PBEsol at r2SCAN's lattice predicts that a nearest-neighbor V_{B}–C_{N} pair in cubic boron nitride (net charge -1, approximate point group C3v) has a ⟨d(C–B)⟩ over 3 B neighbors of the defect C of 1.554 angstrom.